Calculated properties

DFT (r2SCAN) run on hexagonal GaN, W substituting for Ga (W_Ga), defect charge +1, spin magnetic moment 2 μB finished: W–N distance to the 3 nearest N neighbors = 1.99 Å, spring constant along the W–N axis for each of the 3 nearest N atoms = 13.7 eV/Å², separation between tungsten and its 4th closest neighboring nitrogen atom = 2.03 Å, k_stretch(W–N) for the 4th nearest N = 11.8 eV/Å²